Computed values

a-InZnO (In:Zn = 1:2), O atom (bonded to 1 In and 3 Zn; 3.65 Å from the defect) at an O vacancy (charge 0; the missing O was bonded to 5 Zn; nearest metals Zn at 1.7 Å, Zn at 1.8 Å, Zn at 2.0 Å, Zn at 2.1 Å and Zn at 2.5 Å) | HSE06 on r2SCAN geometries (remark: such values missed their lab check; a learned potential made the glass; it may ionize in a larger cell) | ¹⁷O quadrupolar coupling constant C_Q: -1.18 MHz
alpha-quartz SiO2 (P3221), Zr on Si's site next to interstitial O, net spin 1 μB at charge -1 and 0 μB at charge -2, in a metastable form at charge -1 | HISS | generalised configuration coordinate offset ΔQ between the -1 and -2 charge states: 3.52 amu^½ Å | maximum displacement of any atom between the q = -1 and q = -2 geometries: 0.43 angstrom
a-GaZnO (Ga:Zn = 5:1), Ga atom (bonded to 5 O; 3.78 Å from the defect) at an O vacancy (charge +2; the missing O was bonded to 2 Ga and 1 Zn; nearest metals Ga at 1.6 Å, Ga at 2.4 Å, Zn at 2.8 Å, Ga at 3.4 Å and Ga at 3.6 Å) | HSE06 on r2SCAN geometries (remark: such values missed their lab check; a learned potential made the glass) | C_Q (e²qQ/h) of ⁷¹Ga: -31.4 MHz
MFM capacitor at V = 0 (film: Pca21 Hf₀.₅Zr₀.₅O₂ (001), both electrodes: TaN (111) with Ta termination), 8 cation planes thick, ordered alloy, rock-salt TaN strained to fit the film, abrupt single-domain model, polarization counted from cubic fluorite, with 1/2 F added for each outermost cation at its top interface, polarized toward the top interface, at the interface that the polarization points away from | r2SCAN+rVV10 (remark: not checked against measurements; an electrode reconstructed) | interfacial Hf–Ta contact density (Hf in the film, Ta in the electrode): 13.9 per nm² | d_min(Hf_film–Ta_electrode): 2.94 angstrom | average Hf(film)–Ta(electrode) contact distance: 3.52 angstrom
sinoite (disilicon dinitride oxide), C-P pair (CN–PSi), charge +1, spin 1/2, about C1 symmetry, nucleus: O with 2 Si at 1.61 to 1.63 Å, 2.79 Å from the atom with the most spin | r2SCAN on HSE06 geometries (remark: in a test radical the isotropic part was over 25% off the all-electron value) | isotropic part of the ¹⁷O hyperfine tensor: -0.63 MHz | A_dip(¹⁷O) (A∥ = A_iso + 2A_dip): -3.07 MHz
AlH(CH₃)₂* → AlH(CH₃)* + CH₃* over NiAl(110) terminated by Al and Ni, cyclopentadienyl precoverage 3.7 nm⁻², 1.64 nm² cell | optB88-vdW//rev-vdW-DF2 (remark: the same calculation in rev-vdW-DF2 missed its lab check on clean surfaces' barriers; the layer rearranges into a higher form than its reference, and a lower one may exist; the barrier may be far too high, as the path may not begin at the reactant's lowest pose) | activation energy from the adsorbed reactant: 0.69 eV
Co(tmeda)Cl2 adsorbed on Si-terminated CoSi2(111) precovered with 6.1 I per nm², 1.49 nm² cell, tmeda: tetramethylethylenediamine | RPBE//rev-vdW-DF2 (remark: the same calculation in rev-vdW-DF2 missed its lab check on clean surfaces; an adsorbed state may be short-lived) | energy of adsorption (negative = exothermic): 0.95 eV
N vacancy with added H and F near the interface of Si3N4 on the polar faces of GaN, 1.2 Å into the amorphous Si3N4 from interface 1, the Ga face, (0001), of GaN against Si3N4 | HSE (remark: one site in one model; a metastable level; this method missed its lab check) | (0/-1) charge transition level above the VBM of GaN: 2.87 eV